Calculated properties

Q: What does r2SCAN+rVV10 give for nitrogen substituting for selenium (NSe) in orthorhombic germanium(II) selenide?
A: The number of unpaired electrons (q = 0) is 1, the number of unpaired electrons (q = -1) is 0.0 and the N site-projected magnetic moment inside the PAW augmentation sphere, defect charge 0 is 0.10 μ_B.

Q: What does r²SCAN give for chromium substituting for silicon (CrSi) in alpha-trisilicon tetranitride (P31c) (6c site, 4-fold coordinated by nitrogen, average site–N distance 1.74 Å) (remark: a lower state may be missing)?
A: The number of unpaired electrons (q = -2) is 4 and the Cr site-projected magnetic moment inside the PAW augmentation sphere, defect charge -2 is 3.15 μ_B.

Q: What does r²SCAN give for Ga on Ti's site in rhombohedral BaTiO3 (R3m)?
A: The number of unpaired electrons (q = +1) is 0.0, the number of unpaired electrons (q = 0) is 1 and the number of unpaired electrons (q = -1) is 0.0.

Q: What does r2SCAN+rVV10 give for phosphorus substituting for selenium (PSe) in monoclinic arsenic(III) selenide (P2_1/c) (site 4e (2 × As, mean bond length 2.41 Å))?
A: The number of unpaired electrons (q = +1) is 0.0, the number of unpaired electrons (q = 0) is 1, the number of unpaired electrons (q = -1) is 0.0 and the P site-projected magnetic moment inside the PAW augmentation sphere, defect charge 0 is 0.26 μ_B.

Task: estimate the r²SCAN result for phosphorus substituting for oxygen (PO) in corundum (aluminium oxide).
Answer: number of unpaired electrons (q = -1) 0.0, P site-projected magnetic moment inside the PAW augmentation sphere, defect charge +4 0.35 μ_B and P site-projected magnetic moment inside the PAW augmentation sphere, defect charge 0 0.37 μ_B

Task: estimate the r²SCAN result for beryllium substituting for titanium (BeTi) in anatase (titanium(IV) oxide) (remark: the spin is unsure).
Answer: number of unpaired electrons (q = +4) 2, number of unpaired electrons (q = +1) 1, number of unpaired electrons (q = 0) 0.0 and number of unpaired electrons (q = -2) 0.0

Task: estimate the r²SCAN result for interstitial nitrogen (N_i) in 4H-carborundum (remark: the spin is unsure; a lower state may be missing).
Answer: number of unpaired electrons (q = +2) 1, number of unpaired electrons (q = 0) 1, number of unpaired electrons (q = -1) 0.0, N site-projected magnetic moment inside the PAW augmentation sphere, defect charge +2 0.32 μ_B and N site-projected magnetic moment inside the PAW augmentation sphere, defect charge 0 0.04 μ_B

Q: What does r²SCAN give for aluminum substituting for zirconium (AlZr) in t-zirconium oxide?
A: The number of unpaired electrons (q = +2) is 1, the number of unpaired electrons (q = +1) is 0.0 and the number of unpaired electrons (q = -1) is 0.0.

Task: estimate the r²SCAN result for interstitial molybdenum (Mo_i) in hafnon (hafnium(IV) silicate) (remark: the spin is unsure; a lower state may be missing).
Answer: number of unpaired electrons (q = +6) 0.0, number of unpaired electrons (q = +5) 1, number of unpaired electrons (q = +3) 3, number of unpaired electrons (q = +2) 2, number of unpaired electrons (q = +1) 1 and number of unpaired electrons (q = 0) 0.0

Q: What does r2SCAN+rVV10 give for calcium substituting for tungsten (CaW) in 2H-tungsten(IV) sulfide (P6_3/mmc) (remark: the spin is unsure)?
A: The number of unpaired electrons (q = 0) is 2, the number of unpaired electrons (q = -1) is 1, the Ca site-projected magnetic moment inside the PAW augmentation sphere, defect charge 0 is 0.05 μ_B and the Ca site-projected magnetic moment inside the PAW augmentation sphere, defect charge -1 is 0.03 μ_B.

Task: estimate the r²SCAN result for chromium substituting for boron (CrB) in c-boron monophosphide.
Answer: number of unpaired electrons (q = +1) 2, number of unpaired electrons (q = 0) 3, Cr site-projected magnetic moment inside the PAW augmentation sphere, defect charge +1 1.97 μ_B and Cr site-projected magnetic moment inside the PAW augmentation sphere, defect charge 0 2.32 μ_B

Task: estimate the r²SCAN result for tin substituting for magnesium (SnMg) in rutile magnesium difluoride (P4_2/mnm).
Answer: number of unpaired electrons (q = +2) 0.0, number of unpaired electrons (q = +1) 1, number of unpaired electrons (q = 0) 0.0, number of unpaired electrons (q = -1) 1, Sn site-projected magnetic moment inside the PAW augmentation sphere, defect charge +1 0.46 μ_B and Sn site-projected magnetic moment inside the PAW augmentation sphere, defect charge -1 0.35 μ_B

Q: What does r2SCAN+rVV10 give for interstitial Cr in ZnTe (F-43m) (remark: a lower state may be missing)?
A: The number of unpaired electrons (q = +2) is 4, the number of unpaired electrons (q = +1) is 5, the Cr site-projected magnetic moment inside the PAW augmentation sphere, defect charge +2 is 3.51 μ_B and the Cr site-projected magnetic moment inside the PAW augmentation sphere, defect charge +1 is 3.81 μ_B.

Task: estimate the r²SCAN result for W on La's site in hexagonal La2O3 (P-3m1) (remark: the spin is unsure).
Answer: number of unpaired electrons (q = +3) 0.0, number of unpaired electrons (q = +2) 1, number of unpaired electrons (q = 0) 1, number of unpaired electrons (q = -1) 2, number of unpaired electrons (q = -3) 0.0 and W site-projected magnetic moment inside the PAW augmentation sphere, defect charge +2 0.82 μ_B

Q: What does r²SCAN give for rhodium on a lattice site (RhC) in cubic diamond (carbon) (remark: the spin is unsure)?
A: The number of unpaired electrons (q = +1) is 0.0, the number of unpaired electrons (q = 0) is 1, the number of unpaired electrons (q = -1) is 0.0 and the Rh site-projected magnetic moment inside the PAW augmentation sphere, defect charge 0 is 0.38 μ_B.

Task: estimate the r²SCAN result for carbon substituting for oxygen (CO) in HfZrO4 (hafnium zirconate) (Cmmm) (occupying the 4g lattice site, which has 1 hafnium and 2 zirconium nearest neighbours at 2.10 Å on average) (remark: the spin is unsure).
Answer: number of unpaired electrons (q = +4) 0.0, number of unpaired electrons (q = +3) 1, number of unpaired electrons (q = -1) 1, number of unpaired electrons (q = -2) 0.0, C site-projected magnetic moment inside the PAW augmentation sphere, defect charge +3 0.36 μ_B and C site-projected magnetic moment inside the PAW augmentation sphere, defect charge -1 0.33 μ_B

Q: What does r²SCAN give for boron substituting for nitrogen (BN) in wurtzite aluminium nitride (remark: the spin is unsure)?
A: The number of unpaired electrons (q = +4) is 0.0, the number of unpaired electrons (q = +3) is 1, the number of unpaired electrons (q = +2) is 0.0, the number of unpaired electrons (q = +1) is 3, the number of unpaired electrons (q = 0) is 2 and the number of unpaired electrons (q = -1) is 1.

Q: What does r²SCAN give for C on Al's site in α-AlF3 (R-3c) (remark: the spin is unsure)?
A: The number of unpaired electrons (q = +1) is 0.0, the number of unpaired electrons (q = 0) is 1, the number of unpaired electrons (q = -1) is 0.0, the number of unpaired electrons (q = -2) is 1, the number of unpaired electrons (q = -3) is 2 and the C site-projected magnetic moment inside the PAW augmentation sphere, defect charge 0 is 0.53 μ_B.

Q: What does r²SCAN give for calcium substituting for silicon (CaSi) in Si2ON2 (disilicon dinitride oxide) (Cmc2_1)?
A: The number of unpaired electrons (q = -1) is 1 and the number of unpaired electrons (q = -2) is 0.0.

Q: What does r²SCAN give for iridium substituting for germanium (IrGe) in GeSi3 (P-4m2) (ordered alloy) (remark: the spin is unsure)?
A: The number of unpaired electrons (q = +1) is 0.0, the number of unpaired electrons (q = 0) is 1, the number of unpaired electrons (q = -1) is 0.0 and the Ir site-projected magnetic moment inside the PAW augmentation sphere, defect charge 0 is 0.21 μ_B.

Task: estimate the r²SCAN result for Cd on Ta's site in B-Ta2O5 (C2/c).
Answer: number of unpaired electrons (q = +3) 0.0, number of unpaired electrons (q = +2) 1, number of unpaired electrons (q = +1) 0.0, number of unpaired electrons (q = -2) 1, number of unpaired electrons (q = -3) 0.0 and Cd site-projected magnetic moment inside the PAW augmentation sphere, defect charge +2 0.01 μ_B

Task: estimate the r²SCAN result for barium substituting for aluminum (BaAl) in zinc blende aluminium arsenide.
Answer: number of unpaired electrons (q = +1) 0.0, number of unpaired electrons (q = 0) 1, number of unpaired electrons (q = -1) 0.0 and Ba site-projected magnetic moment inside the PAW augmentation sphere, defect charge 0 0.04 μ_B

Task: estimate the r²SCAN result for iridium substituting for silicon (IrSi) in α-quartz silicon(IV) oxide (P3_221) (remark: the spin is unsure).
Answer: number of unpaired electrons (q = +2) 1, number of unpaired electrons (q = +1) 0.0, number of unpaired electrons (q = 0) 3, number of unpaired electrons (q = -1) 2, number of unpaired electrons (q = -2) 1 and number of unpaired electrons (q = -4) 1

Task: estimate the r²SCAN result for C on N's site in wurtzite GaN (P63mc).
Answer: number of unpaired electrons (q = 0) 1, number of unpaired electrons (q = -1) 0.0 and C site-projected magnetic moment inside the PAW augmentation sphere, defect charge 0 0.25 μ_B